DFT results

Formula, Case, Functional, Remark, Result
bare Ru(0001), "Cl atom (in Cl3W; bonded to W) of reacted WCl5 (split into Cl3W (on Ru) and 2 × Cl (on Ru)), coverage 0.99 per nm²", PBEsol ΔSCF on r2SCAN+rVV10 geometries, not checked against measurements; other products may be lower, Cl 2p3/2 binding energy plus the adsorbate-free surface's work function minus the 2p3/2 binding energy of Cl bonded to H in gaseous HCl -4.32 eV
"Si(100)-(2×1), with one NH2 and one H on each dimer, and every NH2 on the same side of the row", "Cl atom (bonded to Si of the surface) of reacted Cl2 (split into Cl (on Si) and Cl (with no bond to the surface)), coverage 0.85 per nm²", r2SCAN ΔSCF on r2SCAN+rVV10 geometries, not checked against measurements; other products may be lower, ΔE_B(Cl 2p3/2) relative to Cl-bound Cl in Cl₂ gas -4.53 eV; initial-state (IS) contribution to the Cl 2p3/2 core-electron binding energy (CEBE) shift from Cl bound to another Cl atom in gaseous Cl₂ -1.95 eV; Cl 2p3/2 binding-energy shift due to final-state effects (relative to Cl bonded to Cl in Cl₂ gas) -2.58 eV
bare Mo(110) surface, "Cl atom (bonded to 3 Mo of the surface; one of 2 alike) of reacted TaCl5 (split into Cl3Ta (on Mo) and 2 × Cl (on Mo)), θ = 0.89 nm⁻²", r2SCAN ΔSCF on r2SCAN+rVV10 geometries, not checked against measurements; other products may be lower, "Cl 2p3/2 binding energy shift relative to the average over inequivalent Cl atoms bonded to Ta in gas-phase TaCl₅, with the adsorbate-free surface's work function added -1.90 eV; initial-state part of the Cl 2p3/2 shift (relative to Cl bonded to Ta in gaseous TaCl5, the mean over its unlike such atoms, after adding the adsorbate-free surface's work function) 0.72 eV; final-state (screening) part of the Cl 2p3/2 shift (relative to Cl bonded to Ta in gaseous TaCl5, the mean over its unlike such atoms, after adding the adsorbate-free surface's work function) -2.62 eV"
pristine α-Al₂O₃(0001), "Cl atom (in Cl3Ge; bonded to Ge; one of 2 alike) of reacted GeCl4 (split into Cl3Ge (on Al and O) and Cl (on Al)), θ = 0.73 nm⁻²", r2SCAN ΔSCF on r2SCAN+rVV10 geometries, not checked against measurements; other products may be lower, Cl 2p3/2 binding energy shift relative to Cl bonded to Ge in gas-phase GeCl₄ -1.48 eV; initial-state part of BE(Cl 2p3/2) − BE(2p3/2 of Ge-bonded Cl in GeCl₄ gas) -0.53 eV; final-state effect on the Cl 2p3/2 core-electron binding energy shift from Cl bonded to Ge in gaseous GeCl₄ -0.95 eV